Simulation summary

According to DFT (LDA), Hf3Zr5N8 (P-6m2) (-0.75% uniaxial strain along [0001]) has a calculated band gap of 0.00 eV. At the DFT-PBEsol level, Ti2Fe4SnC (P4/mmm) shows a volume of 11.4 Å³/atom.